| compound | system | theory | remark | lg(r/s⁻¹) per free surface site, gas → TS, 1 Torr, 400 °C | lg(r/s⁻¹) per free surface site, gas → TS, 1 Torr, 600 °C | lg(r/s⁻¹) per free surface site, gas → TS, 1 Torr, 800 °C | lg(r/s⁻¹) per free surface site, gas → TS, 1 Torr, 1000 °C |
|---|---|---|---|---|---|---|---|
| chlorine-covered silicon (001)-2×1 surface with its in-plane lattice parameter changed by +3.0% | reaction GeH4(g) + Cl* → H* + GeH3Cl(g) (exchange with a surface group; the two bonds swap partners) at a surface Si atom, 2.51 nm² surface cell | transition-state theory on ωB97M-V//r2SCAN+rVV10 | not checked against measurements | -7.6 | -5.0 | -3.4 | -2.3 |